Computed values

Crystal; System; Theory; Remark; Result
second transition state of Sc-O bond cleavage in the Sc2O3 cluster model ScCl2(H2O)-OSc(OH)2(H2O) by H2O2 in aqueous solution, the O-O bond of H2O2 retained; "3 further explicit waters, etchant at 1 mol/L, a path on which the metal first binds the new group; at this point: H transfer"; B3LYP-D4/C-PCM; -; "Sc–O distance to the leaving group 2.072 Å; imaginary frequency magnitude 275 1/cm"
substitutional zinc (Zn_Si) near the interface in an amorphous SiO2-on-InGaZnO4 stack, both layers amorphous; site in the amorphous SiO2 film, 2.1 Å off interface 2, CN = 4 (O); HSE06; "one site in one model; a metastable level; includes a wider rearrangement of the stack; involves a charge at which the stack's own anions bond to each other; not converged with the cell's size; this method missed its lab check"; "0/-1 trap level above the valence band edge of amorphous InGaZnO4 1.91 eV; separation between the amorphous InGaZnO4 conduction-band edge and the 0/-1 trap level, E_C − E_t 0.72 eV; 0/-1 trap level above the valence band edge of amorphous SiO2 2.92 eV; separation between the amorphous SiO2 conduction-band edge and the 0/-1 trap level, E_C − E_t 4.55 eV"